Calculated properties

Calculations on Ba5Ni [Cm, #8] with r²SCAN yield an average QTAIM atomic volume of Ba of 55.1 Å3 and an average QTAIM atomic volume of Ni of 42.5 Å3.